Within r²SCAN, an O atom (bonded to 1 In and 2 Ga at 1.84 to 2.14 Å) in low-density amorphous structure of InGaZnO4 at 4.75 grams per cubic centimetre (defect-free, quenched sample 5) (remark: such values missed their lab check; a learned potential made the glass) is found to have an electric quadrupole coupling constant C_Q of the O-17 nucleus of 2.85 MHz and an electric-field-gradient (EFG) asymmetry η of 0.72.